Simulation summary

When ordered Hf₀.₅Ti₀.₅Cl₂ (space group Pmmn) (temperature: 300) is calculated with Boltzmann equation in r2SCAN+D4, the average lattice thermal conductivity at room temperature from the Boltzmann transport equation with r2SCAN is 16.80 W m⁻¹ K⁻¹, the minimum over directions of the lattice thermal conductivity κ_l at room temperature from r2SCAN Boltzmann transport is 1.08 W m⁻¹ K⁻¹ and the coherence fraction κ_C/(κ_P + κ_C) at room temperature from r2SCAN BTE calculations is 0.0 %.
When Y₂MgCBr₄ (space group P3̄m1) (temperature: 300) is calculated with Boltzmann equation in r2SCAN+rVV10, the average lattice thermal conductivity at room temperature from the Boltzmann transport equation with r2SCAN is 5.41 W m⁻¹ K⁻¹, the r2SCAN+rVV10 anisotropy ratio (max/min) of the lattice thermal conductivity at room temperature is 13.4 and the mean phonon Γ/ω (r2SCAN+vdW, 300 K) is 2.0 %.
We ran Boltzmann equation in r2SCAN on La₂ThO₄Se (space group P4/mmm) (temperature: 300) and found that its average lattice thermal conductivity at room temperature from the Boltzmann transport equation with r2SCAN is 6.94 W m⁻¹ K⁻¹.
We ran Boltzmann equation in r2SCAN on Li₃Sr₂Cu₂N₃ (space group Cmmm) (temperature: 300) and found that its average lattice thermal conductivity at room temperature from the Boltzmann transport equation with r2SCAN is 8.44 W m⁻¹ K⁻¹, its κ_lat along the lowest-conductivity axis (T = 300 K, r²SCAN) is 2.57 W m⁻¹ K⁻¹, its κ_ph anisotropy (most conductive over least conductive direction) at room temperature in r2SCAN is 6.0, its mean fractional phonon linewidth ⟨Γ/ω⟩ at room temperature from r²SCAN is 2.7 % and its coherence fraction κ_C/(κ_P + κ_C) at room temperature from r2SCAN BTE calculations is 4 %.
When Sr₃Co(CN)₃ (space group P6₃/m) (temperature: 300) is calculated with Boltzmann equation in r2SCAN, the average lattice thermal conductivity at room temperature from the Boltzmann transport equation with r2SCAN is 2.15 W m⁻¹ K⁻¹.
When LiCu₂NbS₄ (space group P4̄2m) (temperature: 300) is calculated with Boltzmann equation in r2SCAN, the average lattice thermal conductivity at room temperature from the Boltzmann transport equation with r2SCAN is 4.82 W m⁻¹ K⁻¹, the κ_lat along the lowest-conductivity axis (T = 300 K, r²SCAN) is 2.02 W m⁻¹ K⁻¹, the κ_ph anisotropy (most conductive over least conductive direction) at room temperature in r2SCAN is 3.1, the mean fractional phonon linewidth ⟨Γ/ω⟩ at room temperature from r²SCAN is 3.4 % and the coherence fraction κ_C/(κ_P + κ_C) at room temperature from r2SCAN BTE calculations is 3 %.
When La₂GeI₂ (space group P3̄m1) (temperature: 300) is calculated with Boltzmann equation in r2SCAN+D4, the average lattice thermal conductivity at room temperature from the Boltzmann transport equation with r2SCAN is 3.37 W m⁻¹ K⁻¹.
We ran Boltzmann equation in r2SCAN+rVV10 on Mg₂Al₂Se₅ (space group P3̄m1) (temperature: 300) and found that its average lattice thermal conductivity at room temperature from the Boltzmann transport equation with r2SCAN is 5.93 W m⁻¹ K⁻¹, its minimum over directions of the lattice thermal conductivity κ_l at room temperature from r2SCAN Boltzmann transport is 1.07 W m⁻¹ K⁻¹, its r2SCAN+rVV10 anisotropy ratio (max/min) of the lattice thermal conductivity at room temperature is 7.8, its mean phonon Γ/ω (r2SCAN+vdW, 300 K) is 1.9 % and its coherence fraction κ_C/(κ_P + κ_C) at room temperature from r2SCAN BTE calculations is 2 %.
When BaIn₂P₂ (space group P6₃/mmc) (temperature: 300) is calculated with Boltzmann equation in r2SCAN, the average lattice thermal conductivity at room temperature from the Boltzmann transport equation with r2SCAN is 6.52 W m⁻¹ K⁻¹ and the coherence fraction κ_C/(κ_P + κ_C) at room temperature from r2SCAN BTE calculations is 1 %.
When MgBeB₂O₅ (space group P2₁/c) (temperature: 300) is calculated with Boltzmann equation in r2SCAN, the average lattice thermal conductivity at room temperature from the Boltzmann transport equation with r2SCAN is 9.30 W m⁻¹ K⁻¹, the mean fractional phonon linewidth ⟨Γ/ω⟩ at room temperature from r²SCAN is 1.2 % and the coherence fraction κ_C/(κ_P + κ_C) at room temperature from r2SCAN BTE calculations is 6 %.
When CaBeB2O5 (space group P21/c) (temperature: 300) is calculated with Boltzmann equation in r2SCAN, the average lattice thermal conductivity at room temperature from the Boltzmann transport equation with r2SCAN is 3.73 W m⁻¹ K⁻¹, the κ_lat along the lowest-conductivity axis (T = 300 K, r²SCAN) is 2.20 W m⁻¹ K⁻¹, the κ_ph anisotropy (most conductive over least conductive direction) at room temperature in r2SCAN is 2.4, the mean fractional phonon linewidth ⟨Γ/ω⟩ at room temperature from r²SCAN is 1.7 % and the coherence fraction κ_C/(κ_P + κ_C) at room temperature from r2SCAN BTE calculations is 14 %.
We ran Boltzmann equation in r2SCAN+D4 on PtHf₂Se₄S₂ (space group P3m1) (temperature: 300) and found that its average lattice thermal conductivity at room temperature from the Boltzmann transport equation with r2SCAN is 16.03 W m⁻¹ K⁻¹.
When Ca2AlTaO6 (space group R-3) (temperature: 300, grain: 20) is calculated with Boltzmann equation in r2SCAN, the average lattice thermal conductivity at room temperature from the Boltzmann transport equation with r2SCAN is 2.41 W m⁻¹ K⁻¹, the minimum over directions of the lattice thermal conductivity κ_l at room temperature from r2SCAN Boltzmann transport is 2.34 W m⁻¹ K⁻¹, the ratio of κ_L in the most conductive direction to that in the least conductive at room temperature (Boltzmann transport, r²SCAN) is 1.04, the r2SCAN BTE mode-averaged phonon linewidth normalized by frequency at room temperature is 5.6 %, the coherence fraction κ_C/(κ_P + κ_C) at room temperature from r2SCAN BTE calculations is 29 % and the κ_L (r2SCAN, T = 300 K, grain size 20 nm) is 2.3 W m⁻¹ K⁻¹.
We ran Boltzmann equation in r2SCAN+rVV10 on KP (potassium monophosphide) (space group P2₁2₁2₁) and found that its average lattice thermal conductivity at room temperature from the Boltzmann transport equation with r2SCAN is 1.16 W m⁻¹ K⁻¹.
We ran Boltzmann equation in r2SCAN on CsNbMoN₄ (space group P6₃) (temperature: 300) and found that its average lattice thermal conductivity at room temperature from the Boltzmann transport equation with r2SCAN is 1.72 W m⁻¹ K⁻¹, its minimum over directions of the lattice thermal conductivity κ_l at room temperature from r2SCAN Boltzmann transport is 1.36 W m⁻¹ K⁻¹ and its ratio of κ_L in the most conductive direction to that in the least conductive at room temperature (Boltzmann transport, r²SCAN) is 1.79.
We ran Boltzmann equation in r2SCAN on TiGeO₄ (space group Pmmm) (temperature: 300, grain: 20) and found that its average lattice thermal conductivity at room temperature from the Boltzmann transport equation with r2SCAN is 11.66 W m⁻¹ K⁻¹, its minimum over directions of the lattice thermal conductivity κ_l at room temperature from r2SCAN Boltzmann transport is 7.59 W m⁻¹ K⁻¹, its ratio of κ_L in the most conductive direction to that in the least conductive at room temperature (Boltzmann transport, r²SCAN) is 2.49, its r2SCAN BTE mode-averaged phonon linewidth normalized by frequency at room temperature is 2.9 %, its coherence fraction κ_C/(κ_P + κ_C) at room temperature from r2SCAN BTE calculations is 6 % and its κ_L (r2SCAN, T = 300 K, grain size 20 nm) is 6.5 W m⁻¹ K⁻¹.
We ran Boltzmann equation in r2SCAN+rVV10 on LiBaLuO3 (space group Cmcm) (temperature: 300) and found that its average lattice thermal conductivity at room temperature from the Boltzmann transport equation with r2SCAN is 4.82 W m⁻¹ K⁻¹ and its coherence fraction κ_C/(κ_P + κ_C) at room temperature from r2SCAN BTE calculations is 6 %.
When ZnF2 (space group Pbcn) is calculated with Boltzmann equation in r2SCAN, the average lattice thermal conductivity at room temperature from the Boltzmann transport equation with r2SCAN is 5.16 W m⁻¹ K⁻¹.
We ran Boltzmann equation in r2SCAN on aragonite-type praseodymium orthoborate (temperature: 300) and found that its average lattice thermal conductivity at room temperature from the Boltzmann transport equation with r2SCAN is 4.32 W m⁻¹ K⁻¹, its κ_lat along the lowest-conductivity axis (T = 300 K, r²SCAN) is 4.20 W m⁻¹ K⁻¹, its κ_ph anisotropy (most conductive over least conductive direction) at room temperature in r2SCAN is 1.1, its mean fractional phonon linewidth ⟨Γ/ω⟩ at room temperature from r²SCAN is 2.5 % and its coherence fraction κ_C/(κ_P + κ_C) at room temperature from r2SCAN BTE calculations is 8 %.
When ErSeI (space group Pmmn) is calculated with Boltzmann equation in r2SCAN+rVV10, the average lattice thermal conductivity at room temperature from the Boltzmann transport equation with r2SCAN is 2.74 W m⁻¹ K⁻¹, the minimum over directions of the lattice thermal conductivity κ_l at room temperature from r2SCAN Boltzmann transport is 0.58 W m⁻¹ K⁻¹, the coherence fraction κ_C/(κ_P + κ_C) at room temperature from r2SCAN BTE calculations is 2 %, the mean phonon Γ/ω (r2SCAN+vdW, 300 K) is 1.4 % and the r2SCAN+rVV10 anisotropy ratio (max/min) of the lattice thermal conductivity at room temperature is 7.3.
When La₃BN₃F₃ (space group P6₃/m) (temperature: 300) is calculated with Boltzmann equation in r2SCAN, the average lattice thermal conductivity at room temperature from the Boltzmann transport equation with r2SCAN is 5.03 W m⁻¹ K⁻¹.
Measurements on YAlO3 (Pnma) find a thermal conductivity of 11 W/(m K) (orthorhombic). We ran Boltzmann equation in r2SCAN on YAP (yttrium monoaluminate) (temperature: 300, grain: 20) and found that its average lattice thermal conductivity at room temperature from the Boltzmann transport equation with r2SCAN is 11.38 W m⁻¹ K⁻¹, its minimum over directions of the lattice thermal conductivity κ_l at room temperature from r2SCAN Boltzmann transport is 9.99 W m⁻¹ K⁻¹, its ratio of κ_L in the most conductive direction to that in the least conductive at room temperature (Boltzmann transport, r²SCAN) is 1.24, its r2SCAN BTE mode-averaged phonon linewidth normalized by frequency at room temperature is 1.5 %, its coherence fraction κ_C/(κ_P + κ_C) at room temperature from r2SCAN BTE calculations is 5 % and its κ_L (r2SCAN, T = 300 K, grain size 20 nm) is 4.1 W m⁻¹ K⁻¹.
We ran Boltzmann equation in r2SCAN on ordered K₂.₅Na₂.₅TlO₄ (space group Pmc2₁) (temperature: 300) and found that its average lattice thermal conductivity at room temperature from the Boltzmann transport equation with r2SCAN is 0.84 W m⁻¹ K⁻¹, its minimum over directions of the lattice thermal conductivity κ_l at room temperature from r2SCAN Boltzmann transport is 0.66 W m⁻¹ K⁻¹, its ratio of κ_L in the most conductive direction to that in the least conductive at room temperature (Boltzmann transport, r²SCAN) is 1.54, its mean fractional phonon linewidth ⟨Γ/ω⟩ at room temperature from r²SCAN is 6.5 % and its proportion of the phonon thermal conductivity due to interband tunnelling at room temperature in r2SCAN is 52 %.
We ran Boltzmann equation in r2SCAN on Ca₆HgSI₆Cl₆ (space group R3̄) (temperature: 300) and found that its average lattice thermal conductivity at room temperature from the Boltzmann transport equation with r2SCAN is 0.53 W m⁻¹ K⁻¹.
When TcP₃ (space group Pnma) is calculated with Boltzmann equation in r2SCAN, the average lattice thermal conductivity at room temperature from the Boltzmann transport equation with r2SCAN is 27.91 W m⁻¹ K⁻¹.
When MgAl₂As₂Se₄ (space group P3̄m1) (temperature: 300) is calculated with Boltzmann equation in r2SCAN+rVV10, the average lattice thermal conductivity at room temperature from the Boltzmann transport equation with r2SCAN is 13.08 W m⁻¹ K⁻¹, the minimum over directions of the lattice thermal conductivity κ_l at room temperature from r2SCAN Boltzmann transport is 0.67 W m⁻¹ K⁻¹, the r2SCAN+rVV10 anisotropy ratio (max/min) of the lattice thermal conductivity at room temperature is 28.9, the mean phonon Γ/ω (r2SCAN+vdW, 300 K) is 0.8 % and the coherence fraction κ_C/(κ_P + κ_C) at room temperature from r2SCAN BTE calculations is 1 %.
When ZnGa₃TiN₅ (space group C222₁) (temperature: 300) is calculated with Boltzmann equation in r2SCAN, the average lattice thermal conductivity at room temperature from the Boltzmann transport equation with r2SCAN is 57.09 W m⁻¹ K⁻¹, the κ_lat along the lowest-conductivity axis (T = 300 K, r²SCAN) is 48.20 W m⁻¹ K⁻¹, the ratio of κ_L in the most conductive direction to that in the least conductive at room temperature (Boltzmann transport, r²SCAN) is 1.30 and the r2SCAN BTE mode-averaged phonon linewidth normalized by frequency at room temperature is 0.5 %.
When TaOIBr (space group C2/m) (temperature: 300) is calculated with Boltzmann equation in r2SCAN+rVV10, the average lattice thermal conductivity at room temperature from the Boltzmann transport equation with r2SCAN is 10.47 W m⁻¹ K⁻¹.
When BaPtSe₂ (space group P4/mbm) (temperature: 300) is calculated with Boltzmann equation in r2SCAN, the average lattice thermal conductivity at room temperature from the Boltzmann transport equation with r2SCAN is 3.30 W m⁻¹ K⁻¹.
We ran Boltzmann equation in r2SCAN on RuPS (space group P2₁/c) and found that its average lattice thermal conductivity at room temperature from the Boltzmann transport equation with r2SCAN is 38.85 W m⁻¹ K⁻¹.
When NaLuSi (space group F-43m) (temperature: 300, grain: 50) is calculated with Boltzmann equation in r2SCAN, the average lattice thermal conductivity at room temperature from the Boltzmann transport equation with r2SCAN is 13.28 W m⁻¹ K⁻¹ and the κ_L (r2SCAN, T = 300 K, grain size 50 nm) is 3.4 W m⁻¹ K⁻¹.
When BaPt₃Se₄ (space group P4/m) (temperature: 300) is calculated with Boltzmann equation in r2SCAN, the average lattice thermal conductivity at room temperature from the Boltzmann transport equation with r2SCAN is 8.41 W m⁻¹ K⁻¹.